## Al₂Mg₂O₉Si₂ (P3̄c1)
r2SCAN meta-GGA results
density: 3.92 g/cm³
energy above competing phases: 167 meV/atom
cohesive energy: 6.02 eV/atom

## LuC (Pm-3m)
r2SCAN meta-GGA results
density: 8.45 g/cm³
energy above competing phases: 1352 meV/atom
cohesive energy: 5.13 eV/atom
states at Fermi level: 0.71 per eV per atom

## NaMnGa2O5 (C2/m)
r²SCAN+U results
density: 4.97 g/cm³
energy above competing phases: 20 meV/atom

## F₆Na₂NiPd (R3)
r2SCAN meta-GGA results
density: 4.29 g/cm³
energy above competing phases: 18 meV/atom
cohesive energy: 3.92 eV/atom

## B2 PdCu (Pm-3m)
r2SCAN meta-GGA results
density: 10.67 g/cm³
energy above competing phases: -28 meV/atom
cohesive energy: 4.12 eV/atom
states at Fermi level: 0.55 per eV per atom

## Ba4MnO5 (Cmcm)
r²SCAN+U results
density: 5.88 g/cm³
energy above competing phases: 18 meV/atom

## lead selenide (P6₃/mmc)
r²SCAN+rVV10 results
density: 8.20 g/cm³
cohesive energy: 3.48 eV/atom
lab value: PbSe (Fm-3m): density 8.1 g/cm³ (300 K), cohesive energy 523 kJ/mol, or 2.71 eV per atom (heats of formation)

## Be₃NiTc₂ (P6₃/mmc)
r2SCAN meta-GGA results
density: 7.75 g/cm³
energy above competing phases: -13 meV/atom
cohesive energy: 5.16 eV/atom
states at Fermi level: 0.56 per eV per atom

## RbAgF5 (P21)
r²SCAN+rVV10 results
density: 4.43 g/cm³
energy above competing phases: 16 meV/atom
cohesive energy: 2.90 eV/atom

## Li3Mo3O8 (R3m)
r2SCAN meta-GGA results
density: 4.93 g/cm³
energy above competing phases: 36 meV/atom
cohesive energy: 5.35 eV/atom

## Gd3SbO3 (C2/m)
r2SCAN meta-GGA results
density: 7.88 g/cm³
energy above competing phases: 14 meV/atom
cohesive energy: 6.33 eV/atom

## Cu₃Fe₄LiO₁₂ (Im3̄)
r2SCAN meta-GGA results
density: 5.56 g/cm³
energy above competing phases: 17 meV/atom
cohesive energy: 4.54 eV/atom
states at Fermi level: 0.19 per eV per atom

## K₂NbP₂Rh (Ibam)
r²SCAN+rVV10 results
density: 4.16 g/cm³
energy above competing phases: 173 meV/atom
cohesive energy: 4.17 eV/atom
states at Fermi level: 0.39 per eV per atom

## Al₄Li₄Si₅Zn₂ (I4̄)
r2SCAN meta-GGA results
density: 2.63 g/cm³
cohesive energy: 3.29 eV/atom
states at Fermi level: 0.10 per eV per atom

## strontium metaborate (C2/c)
r2SCAN meta-GGA results
density: 3.35 g/cm³
cohesive energy: 6.56 eV/atom

## MnO₃Tc (C2/c)
r²SCAN+U results
density: 5.50 g/cm³
energy above competing phases: 85 meV/atom

## defect pyrochlore lead metastannate
r2SCAN meta-GGA results
density: 8.29 g/cm³
energy above competing phases: 179 meV/atom
cohesive energy: 4.38 eV/atom
states at Fermi level: 0.34 per eV per atom
lab value: PbSnO3 (phase not stated): density 8.1 g/cm³

## mitscherlichite (K₂CuCl₄·2H₂O)
r²SCAN+rVV10 results
density: 2.52 g/cm³
energy above competing phases: -3 meV/atom
cohesive energy: 3.42 eV/atom
lab value: density 2.392 g/cm³

## EuFe₂Si₂ (I4/mmm)
r2SCAN meta-GGA results
density: 6.57 g/cm³
energy above competing phases: 24 meV/atom
cohesive energy: 4.55 eV/atom
states at Fermi level: 0.75 per eV per atom

## Al₈Fe₄Y (I4/mmm)
r2SCAN meta-GGA results
density: 4.62 g/cm³
energy above competing phases: -28 meV/atom
cohesive energy: 4.34 eV/atom
states at Fermi level: 0.48 per eV per atom

## Fe₄Si₇Zr₄ (I4/mmm)
r2SCAN meta-GGA results
density: 6.07 g/cm³
states at Fermi level: 0.45 per eV per atom

## CSi₃Ti₅ (P6₃/mcm)
DFT (PBE) results
density: 4.46 g/cm³
energy above competing phases: -25 meV/atom
cohesive energy: 6.16 eV/atom
states at Fermi level: 0.62 per eV per atom

## BiSeI (Pnma)
r²SCAN+D4 results
density: 6.82 g/cm³
energy above competing phases: -15 meV/atom
lab value: density 7.16 g/cm³ (298 K, X-ray)

## RbSbSe₂ (C2/c)
DFT (PBE) results
density: 3.90 g/cm³
energy above competing phases: -24 meV/atom
cohesive energy: 2.89 eV/atom